Computed values

Formula, Theory, Remark, VBO (film relative to the substrate) [eV], CBO (film relative to the substrate) [eV]
cubic BeSe(110) grown on orthorhombic Ca2Ga2O5(010), r2SCAN+rVV10 with HSE06 band edges, -, 1.87, 1.20
orthorhombic GeSe(001) grown on cubic GaSb(110), r2SCAN+rVV10 with HSE06 band edges, -, -0.13, 0.58
tetragonal GeO2(100) grown on orthorhombic LiC(011), r2SCAN+rVV10 with HSE06 band edges, -, -3.14, -4.03
I-42m Ag2BaGeS4(001) on F-43m NdPdBi(100), r2SCAN+rVV10 with HSE06 band edges, 4f levels left out, -1.33, 0.09